| formula | symmetry | functional | remark | result |
|---|---|---|---|---|
| Fm-3m ScAs (100) deposited on I-42d CdGeAs2 (100) | - | r2SCAN+rVV10 | this method failed a lab check: work of separation | interfacial work of separation 0.648 J/m2 |
| Im-3m Nb (111) deposited on P63/mmc BaAgSb (11-20), fit 3 | - | r2SCAN+rVV10 | - | shortest interfacial contact distance 2.77 angstrom; interface dipole (ID) 0.486 eV |
| Rh2Si | #62 | r2SCAN | - | modulus of rigidity 80 GPa; elastic modulus 217 GPa |
| Fm-3m GeTe (100) deposited on P-31m CdAs2O6 (10-10), fit 2 | - | r2SCAN+rVV10 | - | interfacial work of separation 0.824 J/m2; shortest interfacial contact distance 1.72 angstrom; interface dipole (ID) -1.17 eV |
| AlAs (001) covered by Sb | - | r2SCAN with HSE06 band edges | this method failed a lab check: a barrier's change between two contacts on one III–V crystal; this method failed a lab check: a barrier's change between two nitrides or other such compounds on Si or Ge | n-SBH 0.622 eV; p-SBH 1.37 eV |
| Cc Cu2SiS3 (010) on a P63/mmc MoTe2 (0001) substrate | - | r2SCAN+rVV10 with HSE06 band edges | - | VBO (film − the substrate) -0.938 eV; CBO (film − the substrate) 0.360 eV |
| P63/mmc Mg(10-10) on Pca21 HfO2(100), fit 2 | - | r2SCAN+rVV10 with HSE06 band edges | this method failed a lab check: a barrier's change between two metals on one substrate | n-SBH 1.17 eV; p-SBH 4.87 eV |
| Pm-3m PbTiO3(110) on Pbca PdSe2(001) | - | r2SCAN+rVV10 with HSE06 band edges | - | VBO (film − the substrate) -1.31 eV |
| MoTeS/PtSeTe vdW heterojunction | - | HSE06 with r2SCAN's spin-orbit shift | unreliable, as it has next to no gap | computed energy gap of the bottom layer 1.13 eV; computed energy gap of the top layer 1.49 eV |
| LaAlO3 (10−14) with a Co (0001) overlayer | - | r2SCAN+rVV10 | - | interfacial distance 1.63 angstrom |
| Ca2PI | #166 | DD-r2SCANH with spin-orbit coupling | - | DD-r²SCANH direct–fundamental gap difference E_g,dir − E_g 0.36 eV |
| Fm-3m Pt (111)/R-3m RbNdO2 (0001) contact | - | r2SCAN+rVV10 with HSE06 band edges | this method failed a lab check: a barrier's change between two metals on one substrate; 4f levels left out | n-SBH 4.07 eV; p-SBH 0.717 eV |
| P-3m1 PdTe2 (0001)/P-3m1 La2O3 (0001) contact | - | r2SCAN+rVV10 with HSE06 band edges | this method failed a lab check: a barrier's change between two metals on one substrate | n-SBH 3.65 eV; p-SBH 1.62 eV |
| Fm-3m Ag (100)/I4/mmm Ca4Bi2O (001) contact | - | r2SCAN+rVV10 with HSE06 band edges | this method failed a lab check: a barrier's change between two metals on one substrate | n-SBH 0.470 eV; p-SBH 0.453 eV |
| F-43m BN (110) deposited on R-3m CdCN2 (01-12) | - | r2SCAN+rVV10 | - | interfacial work of separation 1.51 J/m2; shortest interfacial contact distance 1.63 angstrom; interface dipole (ID) 2.63 eV |
| Pm-3m HoRh(100) on Fm-3m NbN(100) | - | r2SCAN+rVV10 | - | interfacial work of separation 2.89 J/m2; shortest interfacial contact distance 2.11 angstrom; Φ(film) − Φ(substrate) 1.27 eV |
| Im-3m Li(100) on I4/mcm Ir3Si(001) | - | r2SCAN+rVV10 | - | interfacial work of separation 3.37 J/m2; shortest interfacial contact distance 2.41 angstrom; Φ(film) − Φ(substrate) -2.28 eV |
| HfSi2 on InAs(110) | - | r2SCAN with HSE06 band edges | this method failed a lab check: a barrier's change between two contacts on one III–V crystal; this method failed a lab check: a barrier's change between two nitrides or other such compounds on Si or Ge | n-SBH -0.278 eV; p-SBH 0.528 eV |
| P6/mmm VB2 (10-11) deposited on P6322 CaTa4O11 (10-12) | - | r2SCAN+rVV10 | - | shortest interfacial contact distance 1.42 angstrom |
| Fm-3m Mg2Sn (110) deposited on I-42m Cu2ZnGeS4 (110) | - | r2SCAN+rVV10 | - | interfacial work of separation 1.18 J/m2; shortest interfacial contact distance 2.44 angstrom; interface dipole (ID) -1.09 eV |
| Fm-3m CrN(100) on F-43m InP(100) | - | r2SCAN+rVV10 | - | interfacial work of separation 1.18 J/m2; shortest interfacial contact distance 2.23 angstrom; interface dipole (ID) -0.244 eV |
| Sr5Ga6O14 | #14 | r2SCAN | - | mass density 4.93 g/cm^3; signed distance to the hull of all other phases (positive above) 4 meV/atom; crystal binding energy relative to isolated atoms 5.19 eV per atom |
| HgCd2O3 | #12 | HSE06 | - | computed energy gap 1.38 eV |
| Fm-3m Cu (100) deposited on C2/m Ta2Te3 (20-1), fit 2 | - | r2SCAN+rVV10 | - | interfacial work of separation 1.10 J/m2; shortest interfacial contact distance 2.55 angstrom; Φ(film) − Φ(substrate) -0.158 eV |
| R-3m AgScO2 (0001) deposited on P-4m2 AlInP2 (100) [zincblende (110)], fit 2 | - | r2SCAN+rVV10 | - | interfacial work of separation 1.75 J/m2; shortest interfacial contact distance 1.79 angstrom; interface dipole (ID) -2.53 eV |
| I-42d CuAlSe2 (110) on a Fd-3m Si (100) substrate, fit 3 | - | r2SCAN+rVV10 with HSE06 band edges | - | VBO (film − the substrate) -0.805 eV; CBO (film − the substrate) 0.389 eV |
| Ni2PtSi | #140 | r2SCAN | - | B_0 231 GPa |
| Fddd RuAl2 (001) deposited on F-43m CdTe (111)B, fit 2 | - | r2SCAN+rVV10 | - | interfacial work of separation 1.31 J/m2; shortest interfacial contact distance 2.45 angstrom; interface dipole (ID) 0.404 eV |
| IrNb–SiO2 interface | - | r2SCAN | a learned potential made the glass | EWF 3.99 eV; metal work function after separation from the dielectric 3.98 eV; unrelaxed W_sep 1.85 J/m2 |
| Ge/Si0.46875Ge0.53125 grown on Si0.46875Ge0.53125(001) | - | HSE06+SOC | - | CBO (second layer − the first layer) -0.208 eV; VBO (first layer − the second layer) 0.487 eV; computed energy gap of the first layer 0.685 eV; computed energy gap of the second layer 0.964 eV |
| F-43m AlAs (110) deposited on I4/mmm Ba2ZnN2 (101), fit 3 | - | r2SCAN+rVV10 | - | interfacial work of separation 0.476 J/m2; shortest interfacial contact distance 3.48 angstrom; interface dipole (ID) 2.69 eV |
| interface between Al0.9Sn0.1O1.55 and GaN | - | dielectric-dependent PBE0 | a learned potential made the glass | computed band-gap energy of the gate insulator 6.03 eV |